Calculated properties

DD-RSH-CAM run on 2H-MoS2 [P63/mmc], Sb on Mo's site (remark: further charges may be stable) finished: (-/0) level relative to the valence band maximum = 0.27 eV, (-/0) level's depth below the conduction band minimum = 1.08 eV
r2SCAN meta-GGA run on diamond-cubic Ge, V_Ge-V_Ge complex finished: (-/0) level relative to the valence band maximum = -0.03 eV
DD-RSH-CAM run on LaAs2 [P21/c], Si on As's site, site 4e at 0.28 0.62 0.45 finished: (-/0) level relative to the valence band maximum = 0.11 eV, (-/0) level's depth below the conduction band minimum = 0.14 eV
r2SCAN meta-GGA run on non-crystalline LaAlO (atomic ratio La:Al:O = 20:20:60), Cu_i, mean over sites (remark: the same calculation in HSE06 failed its lab check; a learned potential made the glass) finished: (2+/3+) level relative to the valence band maximum = 0.04 eV, (+/3+) level relative to the valence band maximum = 0.47 eV
DD-RSH-CAM run on AlGa7Sb8 [F-43m, cubic], H_i finished: (-/+) level relative to the valence band maximum = 0.35 eV, (-/+) level's depth below the conduction band minimum = 0.68 eV
DD-RSH-CAM run on Ga2MgS2Se2 [R-3m, rhombohedral], V_Mg finished: (0/2+) level relative to the valence band maximum = 0.96 eV
r2SCAN with HSE06 band edges run on m-O2Zr, Nb_Zr finished: (0/+) level relative to the valence band maximum = 3.92 eV, (0/+) level's depth below the conduction band minimum = 1.28 eV, (-/0) level's depth below the conduction band minimum = 0.80 eV
DD-RSH-CAM run on Mg6O8Sn [Fm-3m, cubic], Li_Mg (remark: further charges may be stable; The perfect crystal gains by a distortion that a defect or a carrier set off in another calculation, so it is probably unstable at 0 K, and these numbers are for the undistorted form) finished: (0/+) level relative to the valence band maximum = 1.62 eV, (0/+) level's depth below the conduction band minimum = 5.88 eV
r2SCAN with HSE06 band edges run on anatase O2Ti [I4_1/amd, tetragonal], Cl_O (remark: further charges may be stable) finished: (0/+) level relative to the valence band maximum = 3.63 eV
r2SCAN with HSE06 band edges run on yavapaiite-type BaGe(PO4)2 [C2/m], interstitial Ba (remark: further charges may be stable) finished: (0/2+) level relative to the valence band maximum = 4.11 eV, (0/2+) level's depth below the conduction band minimum = 2.43 eV
HSE06 hybrid DFT run on 3R-MoSe2, Se_Mo finished: (0/+) level relative to the valence band maximum = 0.04 eV, (0/+) level's depth below the conduction band minimum = 1.36 eV, (-/0) level relative to the valence band maximum = 0.59 eV, (-/0) level's depth below the conduction band minimum = 0.82 eV, (2-/-) level relative to the valence band maximum = 1.26 eV, (2-/-) level's depth below the conduction band minimum = 0.15 eV
DD-RSH-CAM run on Rb2Pd3Se4 [Fddd], Se vacancy (remark: further charges may be stable) finished: (0/+) level relative to the valence band maximum = 0.34 eV, (0/+) level's depth below the conduction band minimum = 1.72 eV